First-principles data

The (11-20) facet of hexagonal strontium platinum antimonide (SrPtSb) [P-6m2] (11.3 Å thick) was studied in PBEsol, where its density of states within about 0.2 eV of the Fermi energy equals 0.500 states/eV per atom. The (101) facet of tetragonal NbAu2Zn3 intermetallic [P4/mmm] (8.3 Å thick) was studied in SOGGA (remark: doubtful), where its density of states within about 0.2 eV of the Fermi energy equals 0.519 states/eV per atom. Within r2SCAN, monoclinic HfSeTe [Cm] is found to have a density of states within about 0.2 eV of the Fermi energy of 0.100 states/eV per atom. Within GAM, the (010) facet of monoclinic titanium indium selenide (Ti3In2Se6) [C2/m] (16.0 Å thick) is found to have a density of states within about 0.2 eV of the Fermi energy of 0.582 states/eV per atom.